{"formula": "molybdenum vanadium telluride MoVTe4", "sg": "#187", "xc": "DFT-PBE", "net moment [μB/atom]": 0.16}
{"formula": "Fe2Co3Pd3 intermetallic", "sg": "#115", "xc": "RPBE", "net moment [μB/atom]": 1.51}
{"formula": "Fe3PdPt3Ni5", "sg": "Pmmm", "xc": "DFT-PBEsol", "net moment [μB/atom]": 1.15}
{"formula": "lanthanum iron aluminum oxide La2FeAlO6", "sg": "#148", "case": "(0001) plane strained biaxially by +3%", "xc": "DFT-PBEsol", "remark": "doubtful", "net moment [μB/atom]": 0.10}
{"formula": "Cr3Hf2CN4", "sg": "#166", "case": "using the Hf2Ti3CN4 cell parameters", "xc": "rSCAN", "net moment [μB/atom]": 0.87}
{"formula": "barium titanium ruthenium oxide Ba2TiRuO6", "sg": "#123", "case": "(001) plane strained biaxially by -1.5%", "xc": "DFT-HSE06", "remark": "doubtful", "net moment [μB/atom]": 0.20}
{"formula": "EuPt5Bi intermetallic", "sg": "#148", "xc": "PBE+U", "net moment [μB/atom]": 0.97}
{"formula": "Co2CO", "sg": "#187", "xc": "WC", "net moment [μB/atom]": 0.51}
{"formula": "sodium magnesium cobalt fluoride Na3MgCo2F9", "sg": "#123", "xc": "DFT-r2SCAN", "net moment [μB/atom]": 0.00}
{"formula": "copper chloride CuCl2", "case": "sheet, +1.5% in-plane uniaxial strain perpendicular to the shortest lattice vector", "xc": "DFT-r2SCAN", "remark": "doubtful", "net moment [μB/atom]": 0.33}
{"formula": "CsRbFe4As4", "sg": "Cmmm", "case": "-1.2% biaxial strain in the (100) plane", "xc": "DFT-PBEsol", "net moment [μB/atom]": 0.31}
{"formula": "Co2Ni2Al3 intermetallic", "sg": "#166", "case": "under biaxial strain of +2.4% in the (0001) plane, other dimensions fixed", "xc": "PW91", "net moment [μB/atom]": 0.37}
{"formula": "Pb2CuTeO6", "sg": "I4/m", "case": "+2% biaxial strain in the (001) plane, other dimensions held", "xc": "DFT-HSE06", "net moment [μB/atom]": 0.10}
{"formula": "RhCo intermetallic", "sg": "#166", "xc": "DFT-PBE", "net moment [μB/atom]": 1.21}
{"formula": "RuCoPtAg intermetallic", "sg": "#47", "case": "at a pressure of 4.5 GPa", "xc": "DFT-PBEsol", "net moment [μB/atom]": 0.76}
{"formula": "bracewellite (HCrO2)", "xc": "DFT-HSE06", "net moment [μB/atom]": 0.75}